LAK on r²SCAN geometries gives a Ga atom (bonded to 4 O at 1.80 to 1.89 Å) (the higher in coupling of 2 such) in a-InGaZnO$_4$ at a low density of 4.75 g/cm³ (pristine structure from quench run 8) (remark: such values missed their lab check; a learned potential made the glass) a quadrupole coupling C_Q of ⁷¹Ga of 20.9 MHz. LAK on r²SCAN geometries predicts that a Ga atom (bonded to 5 O; 3.94 Å from the defect) at an O vacancy holding one H (charge +1; as H on metal; the missing O was bonded to 2 In and 2 Ga; nearest metals Ga at 1.8 Å, Ga at 2.0 Å, In at 2.3 Å, In at 2.4 Å and Ga at 3.4 Å) in amorphous multicomponent oxide with In, Ga and Zn cations in a mole ratio of 4:1:1 (remark: such values missed their lab check; a learned potential made the glass) has a quadrupole coupling C_Q of ⁷¹Ga of 18.7 MHz. r²SCAN with semicore states predicts that a Ga atom (bonded to 5 O at 1.84 to 1.99 Å) in amorphous multicomponent oxide with In, Ga and Zn cations in a mole ratio of 1:3:2 (pristine structure from quench run 3) (remark: such values missed their lab check; a learned potential made the glass; the sign means little, as η is near 1) has a quadrupole coupling C_Q of ⁷¹Ga of -7.5 MHz. HSE06 on r²SCAN geometries gives a Ga atom (bonded to 4 O; 3.14 Å from the defect) at an O vacancy (charge +2; the missing O was bonded to 1 Ga and 2 Zn; nearest metals Zn at 1.9 Å, Zn at 2.1 Å, Ga at 2.6 Å, Ga at 3.1 Å and Zn at 3.2 Å) in amorphous In-Ga-Zn oxide (In:Ga:Zn = 1:1:2) (remark: such values missed their lab check; a learned potential made the glass) a quadrupole coupling C_Q of ⁷¹Ga of 16.6 MHz. HSE06 on r²SCAN geometries gives a Ga atom (bonded to 4 O; 3.89 Å from the defect) at an O vacancy (charge 0; the missing O was bonded to 2 In, 1 Ga and 1 Zn; nearest metals Ga at 1.7 Å, In at 2.0 Å, In at 2.2 Å, Zn at 2.2 Å and Zn at 3.1 Å) in amorphous multicomponent oxide with In, Ga and Zn cations in a mole ratio of 2:1:1 (remark: such values missed their lab check; a learned potential made the glass; it may ionize in a larger cell) a quadrupole coupling C_Q of ⁷¹Ga of -20.5 MHz. LAK on r²SCAN geometries gives a Ga atom (bonded to 4 O at 1.80 to 1.87 Å) (the highest in coupling of 4 such) in amorphous multicomponent oxide with In, Ga and Zn cations in a mole ratio of 1:3:6 (pristine structure from quench run 3) (remark: such values missed their lab check; a learned potential made the glass) a quadrupole coupling C_Q of ⁷¹Ga of 19.3 MHz. HSE06 on r²SCAN geometries gives a Ga atom (bonded to 4 O at 1.82 to 1.88 Å) (the higher in coupling of 2 such) in amorphous multicomponent oxide with In, Ga and Zn cations in a mole ratio of 5:1:3 (pristine structure from quench run 1) (remark: such values missed their lab check; a learned potential made the glass) a quadrupole coupling C_Q of ⁷¹Ga of 14.0 MHz. DFT (r2SCAN) gives a Ga atom (bonded to 3 O; to 4 O without the defect; 2.52 Å from the defect) at an O vacancy (charge +2; the missing O was bonded to 2 Ga and 2 Zn; nearest metals Ga at 2.5 Å, Zn at 2.6 Å, Zn at 3.0 Å, Ga at 3.1 Å and Zn at 3.1 Å) in amorphous ternary oxide containing gallium and zinc in a mole ratio of 1 to 1 (remark: such values missed their lab check; a learned potential made the glass) a quadrupole coupling C_Q of ⁷¹Ga of 61.3 MHz and a field-gradient asymmetry η of 0.46. DFT (r2SCAN) gives a Ga atom (neighbours O at 1.94, 1.96, 1.99 and 1.99 Å; H at 1.60 Å; nearest metal Ga at 2.96 Å; 1.6 Å from the defect) at interstitial H (charge -1; as H on metal; nearest metals Ga at 1.6 Å, In at 2.5 Å, Ga at 3.0 Å, Ga at 3.2 Å and Ga at 3.5 Å) in amorphous In-Ga oxide (In:Ga = 1:5) (remark: such values missed their lab check; a learned potential made the glass; usually not the lowest form at this charge; the sign means little, as η is near 1) a quadrupole coupling C_Q of ⁷¹Ga of -28.3 MHz and a field-gradient asymmetry η of 1. DFT (r2SCAN) gives a Ga atom (bonded to 6 O; 2.64 Å from the defect) at interstitial H (charge -1; as a hydroxyl; nearest metals Ga at 2.4 Å, In at 2.5 Å, Ga at 2.6 Å, In at 2.6 Å and In at 2.7 Å) in amorphous ternary oxide containing indium and gallium in a mole ratio of 2 to 1 (remark: such values missed their lab check; a learned potential made the glass; metals trap two of the electrons, and in HSE06 such forms are almost never as stable as charge +1) a quadrupole coupling C_Q of ⁷¹Ga of 11.7 MHz and a field-gradient asymmetry η of 0.76. HSE06 on r²SCAN geometries predicts that a Ga atom (bonded to 4 O; 3.57 Å from the defect) at interstitial H (charge +1; as a hydroxyl; nearest metals Ga at 2.5 Å, Ga at 2.7 Å, In at 2.7 Å, In at 2.7 Å and Ga at 2.8 Å) in amorphous ternary oxide containing indium and gallium in a mole ratio of 1 to 1 (remark: such values missed their lab check; a learned potential made the glass) has a quadrupole coupling C_Q of ⁷¹Ga of 16.0 MHz. DFT (r2SCAN) gives a Ga atom (bonded to 4 O; 3.29 Å from the defect) at an O vacancy holding one H (charge +1; as H on metal; the missing O was bonded to 3 In and 1 Zn; nearest metals In at 2.1 Å, In at 2.3 Å, Zn at 2.3 Å, In at 2.4 Å and Zn at 3.2 Å) in amorphous multicomponent oxide with In, Ga and Zn cations in a mole ratio of 4:2:3 (remark: such values missed their lab check; a learned potential made the glass) a quadrupole coupling C_Q of ⁷¹Ga of 16.5 MHz and a field-gradient asymmetry η of 0.69.